{"compound": "triclinic ordered GeSe0.75S0.25", "space_group": "#2", "method": "r²SCAN+D4", "magnetic moment per atom [μB per atom]": 0.00}
{"compound": "tetragonal Al3MgNi12", "space_group": "#123", "method": "r²SCAN, for the best-conducting or the mean polarisation", "remark": "above a zero of ε1 at 0.60 eV that is too damped to count", "energy of the lowest-lying plasmon mode for the most conducting or the mean polarization [eV]": 13.73}
{"compound": "LaCoNiAs2", "space_group": "P4/nmm", "system": "(112) surface, no spin", "method": "DFT-r2SCAN", "surface energy σ [J m-2]": 1.14}
{"compound": "chalcopyrite silver aluminum telluride", "system": "temperature: 300, grain: 20, mass of: Ag, mass: 6.9", "method": "Boltzmann equation in the hybrid HSE06, with Ag's mass set to 6.9", "wave-like tunneling fraction of κL at 300 K from the HSE06 Boltzmann transport equation with one element's atomic mass altered [%]": 2.16, "relative contribution of four-phonon processes to the scattering of heat-carrying modes at 300 K, from the HSE06 Boltzmann transport equation with the atomic mass of one element modified [%]": 17.5, "Λ50% of κL accumulation (300 K, BTE, HSE06, one element's mass changed) [nm]": 77.5, "lattice thermal conductivity along the a axis at 300 K from the Boltzmann transport equation using HSE06, with the mass of one element altered [W/m-K]": 4.97, "HSE06 phonon thermal conductivity in the b direction at 300 K from Boltzmann transport theory with one element's mass artificially altered [W/m-K]": 4.97, "c-axis lattice thermal conductivity κl at T = 300 K from Boltzmann transport with the HSE06 hybrid functional and a modified mass for one element [W/m-K]": 4.84}
{"compound": "cubic Al2BIr6", "space_group": "#225", "system": "(111) facet", "method": "DFT-r2SCAN", "surface energy σ [J m-2]": 2.37}
{"compound": "K2NiF4-type calcium orthogermanate", "method": "r²SCAN0", "static dielectric constant": 18.4}
{"compound": "cubic La3O12Sc5", "space_group": "#230", "method": "DFT-r2SCAN", "formation energy [eV atom⁻¹]": -3.76}
{"compound": "Ti3NbC", "space_group": "C2/m", "system": "(001) surface", "method": "DFT-r2SCAN", "surface energy σ [J m-2]": 2.23}
{"compound": "tetragonal RuTa2", "space_group": "#139", "method": "DFT-r2SCAN", "second-largest principal plasma energy ħω_p as a fraction of the largest": 1, "α_sol (flat surface) [%]": 40, "visible light transmission (VLT) at 10 nm film thickness [%]": 17, "plasmonic quality factor −ε1/ε2 at 633 nm": 0.00, "633 nm reflectivity [%]": 49, "ΔR between polarizations at 633 nm [points]": 8}
{"compound": "G-lanthanum disilicate", "system": "(10-2) facet", "method": "DFT-r2SCAN", "valence band maximum below the vacuum level [eV]": 5.16}
{"compound": "tetragonal BeSb2Si", "space_group": "#122", "method": "DFT-r2SCAN", "a-axis lattice thermal conductivity at 300 K (r2SCAN, phonon BTE) [W/m-K]": 82.67, "b-axis lattice thermal conductivity at 300 K from the Boltzmann transport equation with r2SCAN [W/m-K]": 82.67, "κL along c at 300 K (r2SCAN-BTE) [W/m-K]": 77.19, "phonon mean free path at 50% cumulative lattice thermal conductivity at 300 K (BTE, r2SCAN) [nm]": 312.2, "direction-averaged phonon thermal conductivity of the isotopically pure crystal at 300 K from the Boltzmann transport equation with r2SCAN [W/m-K]": 90.83, "proportion of the scattering of heat-conducting phonons due to four-phonon processes at 300 K with the r²SCAN meta-GGA [%]": 18.41}
{"compound": "Zr2NiP", "space_group": "P21/m", "system": "(111) surface, no spin", "method": "DFT-r2SCAN", "vacuum work function [eV]": 3.79}
{"compound": "monoclinic As2Gd3Te", "space_group": "#12", "method": "DFT-r2SCAN", "magnetic moment per atom [μB per atom]": 0.00}
{"compound": "monoclinic CaN2Si2Sr2", "space_group": "#11", "system": "(20-1) facet", "method": "DFT-r2SCAN", "vacuum work function [eV]": 2.97}
{"compound": "chalcopyrite copper gallium sulfide", "space_group": "#122", "method": "AMSET without the carriers' screening of phonons (r²SCAN's bands fitted to HSE06's, with spin-orbit coupling)", "Seebeck coefficient calculated with AMSET at 900 K and an electron concentration of 10¹⁹ cm⁻³ [μV K⁻¹]": -239, "electron POP scattering rate at 900 K (undoped crystal) [per ps]": 78.4, "Fröhlich scattering fraction for electrons in the impurity-free crystal at 900 K [%]": 91}
{"compound": "tetragonal Al8CoY2", "space_group": "#123", "system": "(001) facet, ISPIN = 1", "method": "DFT-r2SCAN", "surface energy σ [J m-2]": 1.25}